First-principles data

GePb2SiC3Sn (space group Pmm2) by r²SCAN → density ρ 7.606 g/cc, average distance from each atom to its closest neighbor 2.144 Å, lattice parameter a 3.756 Å, cell length b 7.261 Å, c-axis lattice parameter 5.363 Å, average distance from Si to its 2 nearest neighbors 1.938 Å
GeHfSiN4 (space group P21/m) by PBEsol → density ρ 6.192 g/cc, average distance from each atom to its closest neighbor 1.815 Å, lattice parameter a 7.868 Å, cell length b 3.119 Å, c-axis lattice parameter 8.033 Å, interaxial angle β in the conventional cell 114.2 °
CsRbPdBr3Cl3 (space group C2) by r²SCAN → density ρ 3.972 g/cc, average distance from each atom to its closest neighbor 2.681 Å, lattice parameter a 10.20 Å, cell length b 10.43 Å, c-axis lattice parameter 7.303 Å, interaxial angle β in the conventional cell 133.8 °
V<sub>2</sub>TaNbO<sub>8</sub> (space group No. 25) by PBEsol → density ρ 3.944 g/cc, average distance from each atom to its closest neighbor 1.859 Å, lattice parameter a 3.889 Å, cell length b 6.138 Å, c-axis lattice parameter 8.885 Å, average distance from Nb to its 5 nearest neighbors 1.965 Å
BiSbNi2 (space group P-6m2) by PBEsol → density ρ 10.42 g/cc, average distance from each atom to its closest neighbor 2.566 Å, average distance from Bi to its 6 nearest neighbors 2.667 Å, average distance from Sb to its 6 nearest neighbors 2.622 Å
Sc<sub>3</sub>Al<sub>2</sub>InN<sub>6</sub> (space group No. 8) by r²SCAN → density ρ 5.022 g/cc, average distance from each atom to its closest neighbor 2.140 Å, lattice parameter a 16.18 Å, cell length b 3.109 Å, c-axis lattice parameter 5.395 Å, interaxial angle β in the conventional cell 109.1 °
Ca<sub>2</sub>ZrTiO<sub>6</sub> (space group No. 12) by PBE → density ρ 4.215 g/cc, average distance from each atom to its closest neighbor 2.064 Å, lattice parameter a 9.612 Å, cell length b 5.635 Å, c-axis lattice parameter 5.594 Å, interaxial angle β in the conventional cell 125.0 °
Al<sub>3</sub>InSb<sub>2</sub>Bi<sub>2</sub> (space group No. 42) by PBE+D3(BJ) → density ρ 6.650 g/cc, average distance from each atom to its closest neighbor 2.814 Å, lattice parameter a 8.854 Å, cell length b 8.871 Å, c-axis lattice parameter 10.90 Å, average distance from In to its 12 nearest neighbors 3.428 Å
Al<sub>3</sub>Co (space group No. 221) by PBEsol → density ρ 4.344 g/cc, average distance from each atom to its closest neighbor 2.664 Å, lattice parameter a 3.767 Å, average distance from Al to its 12 nearest neighbors 2.664 Å, average distance from Co to its 12 nearest neighbors 2.664 Å
MgZnS<sub>2</sub> (space group No. 8) by PBEsol → density ρ 3.061 g/cc, average distance from each atom to its closest neighbor 2.352 Å, lattice parameter a 6.760 Å, cell length b 11.71 Å, c-axis lattice parameter 6.324 Å, interaxial angle β in the conventional cell 90.00 °
Cu<sub>2</sub>SeO<sub>5</sub> (space group No. 12) by PBE → density ρ 4.438 g/cc, average distance from each atom to its closest neighbor 1.774 Å, lattice parameter a 9.633 Å, cell length b 6.550 Å, c-axis lattice parameter 8.101 Å, interaxial angle β in the conventional cell 123.1 °
Sn<sub>4</sub>Ge<sub>4</sub>Te<sub>9</sub>S<sub>3</sub> (space group No. 1) by rVV10 → density ρ 5.151 g/cc, average distance from each atom to its closest neighbor 2.576 Å, lattice parameter a 7.771 Å, cell length b 8.032 Å, c-axis lattice parameter 10.69 Å, avg. NN distance (S) 2.289 Å